Calculated properties

| Formula | Space group | Theory | Remark | E$_{mix}$ (ref. Mg$_3$ZnSeTe$_3$ and Hg$_3$ZnSeTe$_3$, both Cm) [meV per atom] |
|---|---|---|---|---|
| MgHg$_2$ZnSeTe$_3$ | Cm | HSE06 | doubtful: it includes the strain energy of another functional's geometry | -2.258 |
| Mg2HgZnSeTe3 | Cm | r²SCAN+rVV10+SOC | doubtful: it includes the strain energy of another functional's geometry | 21.82 |